Simulation summary

Task: estimate the optB88-vdW result for TaAs2 [P6422].
Answer: lowest optical phonon at the zone centre (negative if imaginary) 40.98 cm⁻¹